{"formula": "zinc blende GaP", "case": "Au_{Ga} center", "xc": "DD-RSH-CAM", "minimum Au–P interatomic distance in charge state 0 [Å]": 2.37, "displacement of Au from the lattice site in charge state 0 [Å]": 0.15, "minimum Au–P interatomic distance in charge state -1 [Å]": 2.38, "displacement of Au from the lattice site in charge state -1 [Å]": 0.07, "minimum Au–P interatomic distance in charge state -2 [Å]": 2.36, "displacement of Au from the lattice site in charge state -2 [Å]": 0.06}
{"formula": "tetragonal ordered In₀.₅Al₀.₅P", "sg": "P-4m2, tetragonal", "case": "Au_{In} center", "xc": "r2SCAN", "minimum Au–P interatomic distance in charge state +1 [Å]": 2.44, "displacement of Au from the lattice site in charge state +1 [Å]": 0.02, "minimum Au–P interatomic distance in charge state -1 [Å]": 2.45, "displacement of Au from the lattice site in charge state -1 [Å]": 0.03, "minimum Au–P interatomic distance in charge state -2 [Å]": 2.45, "displacement of Au from the lattice site in charge state -2 [Å]": 0.03}